2H-WSe2 (P63/mmc) with P on 2.08% of the Se sites (6.7×10²⁰ cm⁻³), bulk layered crystal, periodic array of neutral dopants, at the undoped r2SCAN+rVV10 lattice, site symmetry 3m; r2SCAN+rVV10 (remark: not checked against measurements); mean P nearest-neighbour bond length 2.419 angstrom; P off-center displacement 0.13 angstrom; average first-nearest-neighbor (1NN) distance at the host site prior to substitution 2.533 angstrom